First-principles data

## elementary step RhHF5* + H* → RhF5* + H2* on Rh(111)
rev-vdW-DF2 results
remark: this method puts whole depositions too far uphill
reaction energy (each species adsorbed separately): -0.31 eV

## Ru at the Σ17 (530)[001] STGB in bcc Mo, substituted for the most compressed Mo atom, one solute atom per 0.87 nm² of grain boundary
r2SCAN meta-GGA results
remark: this method missed its lab check
segregation energy from a substitutional site in bulk Mo (negative if bound): -0.77 eV

## alpha-quartz SiO2 (P3221, trigonal), point defect Be_Si, overall spin moment 1 μB when the defect charge is -1, 0 μB when it is -2
DD-r2SCAN results
mass-weighted displacement ΔQ between the charge states (-1/-2): 2.15 amu^½ Å
largest displacement of an atom between the charge states (-1/-2): 0.33 Å

## dissociation of adsorbed CH3CH(CH2)NC(CH3)NCH(CH3)CH3 into adsorbed CH3CH(CH)NC(CH3)NCH(CH3)CH3 and H on the Al/Co-terminated CoAl(110) surface
RPBE//rev-vdW-DF2 results
remark: not checked against measurements; the program warned about an electronic state
reaction energy (each species adsorbed separately): -0.13 eV

## Si4O5N2 on (001)-oriented Si, N atom (bonded to 4 Si at 1.79 to 2.02 Å; 5.9 Å from the defect's centre; 1.7 Å into the amorphous Si4O5N2 from the interface) at a Si vacancy (charge 0; 1.8 Å into the Si from the interface) in a stack
PBEsol ΔSCF on HSE06 geometries results
remark: atoms' shifts narrowly missed their lab check; one small model of the interface; atoms move off their sites
final-state (screening) part of the N 1s shift (relative to the mean line inside the amorphous Si4O5N2 without the defect): -0.79 eV

## pair of neutral Mg and I atoms in vacuum, energy: CM frame, scattering: classical, potential: repulsive part, state: lowest found
scalar-relativistic Hartree-Fock results
remark: not checked against measurements
momentum-transfer cross section (at 100 eV): 4.04 Å²
momentum-transfer cross section (at 300 eV): 2.35 Å²
momentum-transfer cross section (at 1000 eV): 1.18 Å²
momentum-transfer cross section (at 3000 eV): 0.552 Å²

## otherwise hydrogen-terminated Ge(110) surface, reaction SiH3* → SiH* + H2(g) (elimination from an adsorbed fragment; the group's H leaves with one of its own H atoms) at two bonded surface atoms (Ge-SiH3 and Ge-H), surface cell area 1.36 nm²
ωB97M-V//r2SCAN+rVV10 with a CCSD(T) cluster correction results
remark: not checked against measurements
reaction energy (to the separated products): 2.25 eV
reaction energy (to the adsorbed products, before desorption): 2.16 eV
desorption energy of the gaseous product: 0.08 eV

## O-site vacancy at the (010)-plane 180° domain wall in Pca2₁ orthorhombic Hf0.5Zr0.5O2, with the tetragonal pattern reversed and the polar layers in register, which is locally Pbca, cations ordered in planes that alternate along c, charge +1, defect at (0.25, 0.75, 0.25) of the non-polar parent's cell, 3-fold O site, one defect per 53 Å² of wall
r2SCAN on r2SCAN+rVV10 geometries results
remark: not checked against measurements; uncorrected for its images' field, which can attract the wall
binding energy to the wall (positive if they attract): 0.001 eV
size of its energy difference between the two domains: 0.000 eV

## InGaZnO4 (P2/m, monoclinic), point defect v_Zn, cation-ordered structure, total magnetic moment 0 μB for q = 0 and 1 μB for q = -1, metastable configuration at q = 0
HISS results
remark: one charge is never the lowest (negative U); may be a broken-symmetry spin state; such values missed their lab check
relaxation energy (charge 0, from the geometry of charge -1): 1.15 eV
Huang Rhys factor (charge 0, from the geometry of charge -1): 37
effective phonon energy (charge 0, along the 0/-1 configuration coordinate): 27 meV
relaxation energy (charge -1, from the geometry of charge 0): 1.37 eV
Huang Rhys factor (charge -1, from the geometry of charge 0): 40
effective phonon energy (charge -1, along the 0/-1 configuration coordinate): 30 meV

## AuGa2 (Fm-3m), averaged over orientations, single crystal with fully diffuse surfaces
r2SCAN + SOC + a Boltzmann size-effect model results
remark: not checked against measurements; its bulk resistivity comes from a calculation that missed its lab check
thin-film resistivity at 295 K (5 nm thick): 21.9 μΩ cm
thin-film resistivity at 295 K (10 nm thick): 16.6 μΩ cm
thin-film resistivity at 295 K (20 nm thick): 13.7 μΩ cm
thin-film resistivity at 295 K (50 nm thick): 12.1 μΩ cm

## gaseous [Zn(NMe2)2]2
PBE0-D3(BJ) results
shortest Zn-N distance (centre to ligand): 1.822 Å
longest Zn-N distance (centre to ligand): 2.013 Å
intrinsic atomic orbital charge on the central Zn: 1.38 e
Bader charge on the central Zn: 1.11 e
distance between the two central atoms: 2.793 Å

## wurtzite GaN (P63mc), interstitial Co, charge +2, spin 3/2, about C3v symmetry, nucleus: Ga with 4 N at 1.84 to 2.09 Å and 1 Co at 2.33 Å, 2.33 Å from the atom with the most spin, mean of 3 alike
HSE06 hybrid DFT results
remark: the isotropic part lacks core polarization
principal ⁶⁹Ga hyperfine value (smallest in size): -14.2 MHz
principal ⁶⁹Ga hyperfine value (middle in size): -15.4 MHz
principal ⁶⁹Ga hyperfine value (largest in size): -16.4 MHz

## the aqueous equilibrium [Cu(H2O)4]⁺ + C7H5N2⁻ ⇌ [Cu(C7H6N2)(OH)] + 3 H2O, ligand, in any protonation state: benzimidazole
ωB97M-V/SMD//B3LYP-D4 with no outer waters results
remark: this method missed its lab check; the method's mean absolute error on like measurements is 8.1 log units
log10 of the binding constant at 25 °C: 16.1
standard Gibbs energy of reaction at 25 °C: -91.8 kJ/mol

## AuSn2 (Pbca), r2SCAN structure, axes a < b < c
r2SCAN + SOC + Boltzmann transport with a constant mean free path results
remark: the same calculation in r2SCAN missed its lab check; the mean Hall coefficient's sign depends on the scattering that is assumed
ordinary weak-field Hall coefficient at 295 K (negative if electron-like) (field along a): 11.6 ×10⁻¹⁰ m³/C
ordinary weak-field Hall coefficient at 295 K (negative if electron-like) (field along b): 4.27 ×10⁻¹⁰ m³/C
ordinary weak-field Hall coefficient at 295 K (negative if electron-like) (field along c): -10.1 ×10⁻¹⁰ m³/C
ordinary weak-field Hall coefficient at 295 K (negative if electron-like) (averaged over directions): 1.92 ×10⁻¹⁰ m³/C

## conversion of adsorbed AlH(CH3)2F and adsorbed TaF4 into adsorbed Ta(CH3)F4 and adsorbed AlH(CH3)F on Al-terminated Al3Ta(110)
RPBE//rev-vdW-DF2 results
activation barrier from the separately adsorbed reactants: 1.96 eV

## gas-phase reaction SbBr3 + NH3 → SbBr2(NH2) + HBr
r2SCAN-D4//PBE0-D3(BJ) results
remark: not checked against measurements
reaction enthalpy at 298 K: 80.5 kJ/mol

## gaseous RuOCl3, name: trichlorooxoruthenium
B2GP-PLYP-D3(BJ)//ωB97X-D3(BJ) results
remark: not checked against measurements; spin-contaminated
anion vertical detachment energy: 3.86 eV

## P–P pair (neutral atoms, isolated), lowest-lying state found, central collision (b = 0), energy in the centre-of-mass frame
scalar-relativistic LDA results
remark: not checked against measurements
distance of closest approach (at 1 eV): 1.451 Å
distance of closest approach (at 3 eV): 1.412 Å
distance of closest approach (at 10 eV): 1.311 Å
distance of closest approach (at 30 eV): 1.145 Å
distance of closest approach (at 100 eV): 0.872 Å
distance of closest approach (at 300 eV): 0.624 Å

## crystalline InGaZnO4 (R3m) at a substitutional Sb doping level of 1.4×10²¹/cm³ (Zn-site fraction 11.1%), crystal with separate Ga and Zn layers, neutral dopants in a periodic supercell, undoped r2SCAN lattice parameters, without SOC
HSE06 on r2SCAN geometries results
remark: not checked against measurements
mean energy of the Sb p level in the conduction band (above the valence band edge): 6.23 eV
bottom of the Sb p level in the conduction band (above the valence band edge): 6.17 eV
top of the Sb p level in the conduction band (above the valence band edge): 6.28 eV
filling of the Sb p level in the conduction band: 0.0 %
share on Sb of the Sb p level in the conduction band: 30 %

## fivefold-coordinated site on the α-AlF3 (01-12) surface, reaction Al* + 3 F* + pyridine(g) → Al vacancy + AlF3(py)(g) (py = pyridine) at a top Al atom (originally bonded to 5 F), surface unit cell of 1.92 nm²
RPBE//r2SCAN+rVV10 results
remark: not checked against measurements
overall reaction energy per atom removed: 1.70 eV

## HfO2 (polar orthorhombic Pca2₁) doped with Ni on 6.25% of the cation sublattice and charge-balanced by vacancies on 3.12% of O sites, zero external stress, random alloy modelled by one Hf30Ni2O62 SQS
DFT (PBEsol) results
remark: not checked against measurements
mean optical permittivity: 5.18

## monoclinic ZrO2, point defect Fe_Zr, charge +2, spin 3, about C1 symmetry, nucleus: O with 1 Fe at 1.80 Å and 2 Zr at 2.18 to 2.21 Å, 1.8 Å from the atom with the most spin
HSE06 hybrid DFT results
net p spin on the atom (in its PAW sphere): 0.101 electrons

## previously adsorbate-free (110) face of rutile-structure TiO2 loaded with 5.2 HBr per square nanometer, surface unit cell of 1.15 nm²
r2SCAN+rVV10 results
remark: from a provisional projection; sensitive to the slab's thickness
mean H-O ICOHP (added H bonded to 1 O): -9.06 eV
mean H-O bond order ICOBI (added H bonded to 1 O): 0.73

## perovskite-type SrTiO3 co-doped on the Ti sublattice with 1 Sc and 1 Ta per 8 formula units, lowest-energy configuration found, zero stress, space group P1, pseudocubic axes with a ≤ b ≤ c
r2SCAN+rVV10 results
remark: not checked against measurements; functionals give different space groups; the cell is polar, so this may be a frozen ferroelectric's response; omits the quantum motion that keeps real SrTiO3 non-polar; includes local shifts around the defects
ionic polarization from formal charges: 11.0 μC/cm²